{"formula": "wurtzite-structured Al0.67Sc0.33N(0001) thin film with ruthenium (0001) top and bottom electrodes shorted together", "case": "8 cation planes thick, ordered alloy with zigzag chains of the rarer cation, hcp Ru strained to fit the film, abrupt single-domain model, with 1/3 N removed for each outermost cation at its top interface, polarized away from the top interface", "xc": "PBEsol on r2SCAN+rVV10 geometries", "remark": "not checked against measurements; includes any change in the interface's reconstruction", "energy change from the stoichiometric interface (relative to N2 at 0 K, uncorrected) [eV per N removed]": 1.77}